First-principles data

1. single hafnium atom on the (100) face of iridium: r²SCAN+rVV10 shortest distance to an Ir atom at the most stable adsorption site 2.59 Å, height above the topmost atom of the clean surface at the most stable adsorption site 1.78 Å, Bader partial charge at the energetically preferred site 1.56 e, Hirshfeld spin moment (absolute value) of the adsorbed atom at its global-minimum adsorption site 0.00 μB